First-principles data

With DFT-PBEsol, we obtain for InGa<sub>2</sub>Al<sub>2</sub>P<sub>5</sub> (space group R3m, No. 160) (-1.5% biaxial strain in the (11-20) plane) a volume per atom of 20.8 Å³/atom.
Calculations on Mn2PtNi (space group Pmmm) (+0.5% biaxial strain in the (001) plane) with DFT (LDA) (remark: doubtful) yield a volume per atom of 11.5 Å³/atom.